First-principles data

| Crystal | Space group | Method | Remark | ΔE (vs. F$\bar{4}$3m phase) [meV per atom] |
|---|---|---|---|---|
| CuInSn | R$\bar{3}$m | hybrid DFT (HSE06) | doubtful: it includes the strain energy of another functional's geometry | 6.57 |